Calculated properties

When the reaction Ir(EtCp)(cod)* → Ir(cod)* + (EtCp)* on Ir(211) precovered with 1.1 (EtCp) per nm² (1.82 nm² cell, cod: 1,5-cyclooctadiene) is calculated with harmonic transition-state theory on optB88-vdW//rev-vdW-DF2 (remark: the same calculation in rev-vdW-DF2 missed its lab check on clean surfaces' barriers; the layer rearranges into a higher form than its reference, and a lower one may exist; an adsorbate's ring lies on the surface, and has nearly left its metal; the barrier may be far too high, as the path may not begin at the reactant's lowest pose; the search may have missed a lower arrangement of the layer; the path may rise further; only an estimate, as no saddle converged; may be too fast, as any rise to the separated fragments isn't counted), the log10 of the forward rate constant in s⁻¹ at 200 °C is -15.5, the log10 of the forward rate constant in s⁻¹ at 300 °C is -10.1 and the log10 of the forward rate constant in s⁻¹ at 400 °C is -6.3.
We ran rev-vdW-DF2 on r2SCAN+rVV10 geometries on the reaction B-C + HBr → B-Br + H-C of one molecule with one B-C bond in amorphous SiBCN with 8% H (modelled as Si28B24N54C8H10) (at one 1.57 Å bond picked as typical, with the attacked B bonded to 2 N and 1 C, and the leaving C to 2 B and 2 Si at angles of 108°, 113° and 114° to the bond) (remark: not checked against measurements; the glass is a bond-switching model; this glass's gap and easiest reactions may be those of defects) and found that its E(pre-reaction complex) − E(empty glass) − E(free molecule) is 2.09 eV.
We ran r2SCAN ΔSCF on r2SCAN+rVV10 geometries on a surface Ga atom (bonded to 3 As, and to Cl of the adsorbate; 0.3 Å below the adsorbate-free surface's top heavy atom) beside reacted Si2Cl6 (split into Cl5Si2 (on As) and Cl (on Ga)) on bare, unpassivated (110) GaAs (adsorbed at a surface density of 0.74 × 10¹⁴ per cm²) (remark: its lab check passed, but had no case like this; other products may be lower) and found that its Ga 2p3/2 binding energy shift relative to the substrate peak is 0.16 eV, its ΔBE_initial(Ga 2p3/2) vs. substrate peak is -0.19 eV and its relaxation contribution to the Ga 2p3/2 chemical shift with respect to the substrate peak is 0.35 eV.
When an O atom (of a hydroxyl; neighbours Zn at 1.94 Å (which has 4 O), Zn at 1.99 Å (5 O), Zn at 2.07 Å (5 O); H at 0.991 Å; 0.99 Å from the defect) at interstitial H (charge +1; as a hydroxyl; nearest metals Zn at 2.3 Å, Zn at 2.4 Å, Zn at 2.5 Å, Ga at 2.8 Å and Zn at 2.8 Å) in amorphous In-Ga-Zn oxide (In:Ga:Zn = 1:3:6) is calculated with r2SCAN ΔSCF (remark: a learned potential made the glass; without the cell's charged background, about 0.2 eV higher per unit of positive charge), the oxygen 1s core-level binding energy minus its mean value in the film without defects is 1.63 eV.
We ran r2SCAN on r2SCAN+rVV10 geometries on a surface O atom (bonded to Si, and to Hf of the adsorbate; accepting an H bond from N; 0.1 Å above the adsorbate-free surface's top heavy atom) beside reacted Hf(NEtMe)4 (turned into C12H33HfN4 (with H from the slab, on O)) on β-Si3N4(0001) slab terminated by 6.0 OH and 6.0 NH per square nanometer of surface (adsorbed at a surface density of 0.67 × 10¹⁴ per cm²) (remark: the surface is metastable, as it has a lower form; other products may be lower) and found that its Bader atomic charge q(O) in the electronic ground state is -1.53 e and its net Bader charge of the core-ionized oxygen atom, core-hole charge included is -0.89 e.
We ran PBEsol on r2SCAN geometries on Hf diffusion via vacancies in tantalum aluminum carbide Ta2AlC (space group P63/mmc, no. 194) (starting from Hf_Al + V_Al, lowest-energy pair with Hf moved to the Ta site) (remark: not checked against measurements; the host rearranges differently round the pair and the lone vacancy) and found that its binding energy of the solute–vacancy pair (positive values mean binding) is 0.12 eV.
When monoclinic P21/c HfO2 doped with 12.5% Ti on the cation sites (film constrained in plane to the (001) net of the polar phase, biaxially strained by -2%, own lowest-energy orientation, alloy modeled by one Hf28Ti4O64 SQS) is calculated with r²SCAN (remark: not checked against measurements), the energy relative to the polar orthorhombic Pca2_1 film is -59.6 meV per formula unit.
When the gas-phase ion-pair formation e⁻ + P(NMe2) → P⁻ + NMe2⁺ (rearranged) + e⁻ is calculated with CCSD(T)//ωB97X-D3(BJ) (remark: not checked against measurements; spin-contaminated), the 0 K thermochemical limit for the reaction is 7.82 eV.
We ran HSE06 on a Fe(Zr) center in monoclinic O2Zr (space group P21/c, no. 14) (total magnetization (μB): 4 for q = 0, 5 for q = -1) (remark: the spin is unsure; the host also self-traps holes; such energies were too low in their lab check) and found that its vertical absorption energy for exciting a valence band electron to the defect at charge 0 is 2.04 eV.
When a regular Si-O bond near the interface of SiO2 on relaxed Si0.25Ge0.75(001) (2.1 Å into the amorphous SiO2 from interface 1, total charge 0, reaction: among the atoms of Si-O + H2, a step that breaks Si-O and H-H and forms Si-H and O-H) is calculated with r2SCAN + transition-state theory with a kT/h prefactor (remark: one path at one site in one model; a more direct path may be much lower; not checked against measurements), the log10(kf/s⁻¹) with zero-point energy correction at 125 °C is -27.3, the log10(kf/s⁻¹) with zero-point energy correction at 400 °C is -10.6, the zero-point-corrected log10 of the reverse reaction rate in s⁻¹ at 125 °C is -0.7 and the zero-point-corrected log10 of the reverse reaction rate in s⁻¹ at 400 °C is 5.1.
We ran r2SCAN molecular dynamics on a PKA on the Al sublattice of aluminum antimonide AlSb (space group F-43m, no. 216) (4-fold coordinated by Sb, 144 atoms in the cell, 0 K, knock-on direction ≈3° from [111] and 3° from an outward bond vector, Sb atom 2.7 Å ahead and 0.1 Å off that line) (remark: not checked against measurements) and found that its E_stored (relaxed defects, E_PKA = 13.1 eV) is 4.65 eV and its E_stored (relaxed defects, E_PKA = 14.3 eV) is 4.65 eV.
We ran HSE06 ΔSCF on r2SCAN+rVV10 geometries on a C atom (bonded to 2 O and C) of intact adsorbed acetic acid on hydroxylated monoclinic HfO2(001) surface (7.6 bridging OH/nm²) (adsorbed at a surface density of 0.95 × 10¹⁴ per cm²) (remark: its lab check passed, but had no case like this; at best metastable, as a reacted form is lower; less sure, as electrons probably drifted into a level that the hole pulls down) and found that its C 1s core-level binding energy (CLBE, from the surface's pre-adsorption vacuum level, aligned to one measured peak) is 294.95 eV.